First-principles data

ICl5 (Pm) was studied in HSE06, where its computed Eg equals 0.0 eV.
monoclinic Tl2ZnPu3O12 (C2/m, monoclinic) was studied in r2SCAN, where its computed Eg equals 0.9 eV.
tetragonal CaNiGeSi2 (I4mm, tetragonal) was studied in HSE06, where its computed Eg equals 0.0 eV.
orthorhombic Y2MnCo2 (Immm, orthorhombic) was studied in r2SCAN, where its computed Eg equals 0.0 eV.
Within HSE06, trigonal CsK2F3 (P-3m1, trigonal) is found to have a computed Eg of 7.9 eV.
triclinic Mn(PO4)F (P-1, triclinic) was studied in HSE06, where its computed Eg equals 1.9 eV.
Within HSE06, rhombohedral Li2CrTc3O8 (R3m, rhombohedral) is found to have a computed Eg of 0.7 eV.
Within HSE06, rhombohedral Li2NiSn3O8 (R-3m, rhombohedral) is found to have a computed Eg of 3.5 eV.
Within HSE06, rhombohedral Sr2AsI (R-3m, rhombohedral) is found to have a computed Eg of 2.1 eV.
Within HSE06, orthorhombic MoPt2Ge2Si (Pmc2_1, orthorhombic) is found to have a computed Eg of 0.0 eV.
orthorhombic Na2GeOS2 (Cmc2_1, orthorhombic) was studied in HSE06, where its computed Eg equals 3.7 eV.
B1 lithium chloride was studied in HSE06, where its computed Eg equals 7.8 eV. As measured, it has a band gap of 9.4 eV (NaCl structure).